{"formula": "antimony triselenide", "sg": "P2₁/c, No. 14", "xc": "r2SCAN+D3(BJ)", "me* [mₑ]": 0.37, "experimental value": "Sb2Se3 (Pnma): electron mass 2.2 m_e"}
{"formula": "Ni₃Sn₄", "sg": "R3̄m, No. 166", "case": "V_Ni (q = 0) defect (next to 2 Ni and 6 Sn), 28-atom cell", "xc": "r2SCAN", "density of electronic states g(E) within roughly 0.4 eV on either side of the Fermi level [states/eV per atom]": 0.390}
{"formula": "vanadium digermanide(100)", "sg": "I4/mmm, No. 139", "case": "9.7 Å film", "xc": "PBEsol", "work function [eV]": 4.8}
{"formula": "BaCoSi₂", "sg": "Pmmn, No. 59", "xc": "r2SCAN", "cell volume per atom [Å^3/atom]": 20}
{"formula": "AsGa₃InN₃(010)", "sg": "Cm, No. 8", "case": "3.5 Å film", "xc": "r2SCAN+D4", "specific surface energy [J/m2]": 0.5}
{"formula": "BeCdHgTe₃(010)", "sg": "Cm, No. 8", "case": "10.9 Å film", "xc": "WC", "ionisation energy [eV]": 5.2}
{"formula": "OSc₃Zr", "sg": "Pm3̄m, No. 221", "case": "V_O (q = 0) defect, 35-atom cell, from the pure elements", "xc": "HSE06", "remark": "doubtful: it includes the strain energy of another functional's geometry", "ΔEf [eV]": 5.1}
{"formula": "Co₃Fe₂Ge(101̄0)", "sg": "P3̄m1, No. 164", "case": "13.8 Å film", "xc": "PBEsol", "density of electronic states g(E) within roughly 0.2 eV on either side of the Fermi level [states/eV per atom]": 0.818, "spin polarisation in the vicinity of the Fermi level [%]": -50.13, "maximum site-projected spin moment [Bohr magnetons]": 2.833}